Computed values

Zr2Nb2C3 in C2/m, (31-1) surface by PET-MAD, on structures that it relaxed and DFT didn't (remark: on (31−1), with the saddle 0.65 eV below the gas) → dissociative adsorption barrier of gas-phase H₂O (MLIP, on MLIP-relaxed structures) 0.00 eV
(10-1) Ni₅O₆ surface in C2/m, No. 12 by PET-MAD, on structures that it relaxed and DFT didn't (remark: on (10−1), with the saddle 0.43 eV below the gas) → dissociative adsorption barrier of gas-phase H₂O (MLIP, on MLIP-relaxed structures) 0.00 eV
(11-21) MoAlSi surface in P3₂12, No. 153 by PET-MAD, on structures that it relaxed and DFT didn't (remark: on (11−21), with the saddle 0.50 eV below the gas) → dissociative adsorption barrier of gas-phase H₂O (MLIP, on MLIP-relaxed structures) 0.00 eV
ScFe2SiC in Cmcm, (102) surface by PET-MAD, on structures that it relaxed and DFT didn't (remark: on (102), with the saddle 0.17 eV below the gas) → dissociative adsorption barrier of gas-phase H₂O (MLIP, on MLIP-relaxed structures) 0.00 eV
(001) BaPt₂Al surface in Pmmn, No. 59 by PET-MAD, on structures that it relaxed and DFT didn't (remark: on (001), with the saddle 0.87 eV below the gas) → dissociative adsorption barrier of gas-phase H₂O (MLIP, on MLIP-relaxed structures) 0.00 eV